At the HSE06 with spin–orbit coupling level, AlP/Hg0.125Mg0.875S on AlP0.875Sb0.125(110) (remark: this method failed a lab check: barrier for electrons) shows a ΔE$_c$ (Hg$_{0.125}$Mg$_{0.875}$S relative to AlP) of 0.0112 eV.

According to HSE06 with spin–orbit coupling, an InAs$_{0.6875}$P$_{0.3125}$/In$_{0.125}$Ga$_{0.875}$As$_{0.25}$Sb$_{0.75}$ heterostructure, pseudomorphic on InP(001) has a ΔE$_c$ (In$_{0.125}$Ga$_{0.875}$As$_{0.25}$Sb$_{0.75}$ relative to InAs$_{0.6875}$P$_{0.3125}$) of 0.538 eV, a ΔE$_v$ (InAs$_{0.6875}$P$_{0.3125}$ relative to In$_{0.125}$Ga$_{0.875}$As$_{0.25}$Sb$_{0.75}$) of -0.709 eV, a computed bandgap of InAs$_{0.6875}$P$_{0.3125}$ of 0.631 eV and a computed bandgap of In$_{0.125}$Ga$_{0.875}$As$_{0.25}$Sb$_{0.75}$ of 0.460 eV.

According to HSE06 with spin–orbit coupling, a ZnO/Mg$_{0.125}$Zn$_{0.875}$O heterostructure, pseudomorphic on ZnO(10−10) has a ΔE$_c$ (Mg$_{0.125}$Zn$_{0.875}$O relative to ZnO) of 0.159 eV, a computed bandgap of ZnO of 2.47 eV and a computed bandgap of Mg$_{0.125}$Zn$_{0.875}$O of 2.73 eV.

According to HSE06 with spin–orbit coupling, an In$_{0.9375}$Ga$_{0.0625}$As$_{0.9375}$Sb$_{0.0625}$/In$_{0.875}$Al$_{0.125}$As$_{0.75}$Sb$_{0.25}$ heterostructure, pseudomorphic on InAs(001) has a ΔE$_c$ (In$_{0.875}$Al$_{0.125}$As$_{0.75}$Sb$_{0.25}$ relative to In$_{0.9375}$Ga$_{0.0625}$As$_{0.9375}$Sb$_{0.0625}$) of 0.230 eV, a ΔE$_v$ (In$_{0.9375}$Ga$_{0.0625}$As$_{0.9375}$Sb$_{0.0625}$ relative to In$_{0.875}$Al$_{0.125}$As$_{0.75}$Sb$_{0.25}$) of -0.154 eV, a computed bandgap of In$_{0.9375}$Ga$_{0.0625}$As$_{0.9375}$Sb$_{0.0625}$ of 0.202 eV and a computed bandgap of In$_{0.875}$Al$_{0.125}$As$_{0.75}$Sb$_{0.25}$ of 0.277 eV.

At the HSE06 with spin–orbit coupling level, a Si$_{0.96875}$Sn$_{0.03125}$/Si$_{0.8125}$Ge$_{0.1875}$ heterostructure, pseudomorphic on Ge(110) shows a ΔE$_c$ (Si$_{0.8125}$Ge$_{0.1875}$ relative to Si$_{0.96875}$Sn$_{0.03125}$) of 0.0802 eV, a ΔE$_v$ (Si$_{0.96875}$Sn$_{0.03125}$ relative to Si$_{0.8125}$Ge$_{0.1875}$) of -0.0428 eV, a computed bandgap of Si$_{0.96875}$Sn$_{0.03125}$ of 0.800 eV and a computed bandgap of Si$_{0.8125}$Ge$_{0.1875}$ of 0.838 eV.

At the HSE06 with spin–orbit coupling level, an In$_{0.25}$Ga$_{0.75}$As$_{0.375}$Sb$_{0.625}$/InAs$_{0.6875}$Sb$_{0.3125}$ heterostructure, pseudomorphic on InAs$_{0.6875}$Sb$_{0.3125}$(001) (remark: a layer has next to no gap) shows a ΔE$_c$ (InAs$_{0.6875}$Sb$_{0.3125}$ relative to In$_{0.25}$Ga$_{0.75}$As$_{0.375}$Sb$_{0.625}$) of -0.271 eV, a ΔE$_v$ (In$_{0.25}$Ga$_{0.75}$As$_{0.375}$Sb$_{0.625}$ relative to InAs$_{0.6875}$Sb$_{0.3125}$) of 0.223 eV and a computed bandgap of In$_{0.25}$Ga$_{0.75}$As$_{0.375}$Sb$_{0.625}$ of 0.0524 eV.

At the HSE06 with spin–orbit coupling level, a Si$_{0.875}$Sn$_{0.125}$/Ge heterostructure, pseudomorphic on Ge(110) shows a ΔE$_c$ (Ge relative to Si$_{0.875}$Sn$_{0.125}$) of 0.307 eV, a ΔE$_v$ (Si$_{0.875}$Sn$_{0.125}$ relative to Ge) of -0.408 eV, a computed bandgap of Si$_{0.875}$Sn$_{0.125}$ of 0.817 eV and a computed bandgap of Ge of 0.716 eV.

According to HSE06 with spin–orbit coupling, an Al$_{0.25}$Ga$_{0.75}$As$_{0.8125}$Sb$_{0.1875}$/Al$_{0.25}$Ga$_{0.75}$As$_{0.5625}$Sb$_{0.4375}$ heterostructure, pseudomorphic on GaAs(001) has a ΔE$_c$ (Al$_{0.25}$Ga$_{0.75}$As$_{0.5625}$Sb$_{0.4375}$ relative to Al$_{0.25}$Ga$_{0.75}$As$_{0.8125}$Sb$_{0.1875}$) of 0.0928 eV, a ΔE$_v$ (Al$_{0.25}$Ga$_{0.75}$As$_{0.8125}$Sb$_{0.1875}$ relative to Al$_{0.25}$Ga$_{0.75}$As$_{0.5625}$Sb$_{0.4375}$) of -0.335 eV, a computed bandgap of Al$_{0.25}$Ga$_{0.75}$As$_{0.8125}$Sb$_{0.1875}$ of 1.37 eV and a computed bandgap of Al$_{0.25}$Ga$_{0.75}$As$_{0.5625}$Sb$_{0.4375}$ of 1.13 eV.